First-principles data

Calculations on W-site Fe paired with a neighbouring Se vacancy in free-standing ML 2H-WSe₂ with rev-vdW-DF2 yield a q at E_F = E_VBM + E_g/2 of 0.00 e.